First-principles data

Q: What does r2SCAN give for As substituting for Si in Ti5Si2Bi (Fmmm) (1 in 8)?
A: The energy of substitution is -0.5 eV.